Computed values

LDA gives Ba3Zr2Te7 (I4/mmm) (remark: doubtful: it includes the strain energy of another functional's geometry) a ΔEf of -1.3 eV/atom.
HSE06@PBE gives HfZr2O6 (C2) (-3% uniaxial strain along [001], other dimensions held) a theoretical energy band gap of 6.1 eV.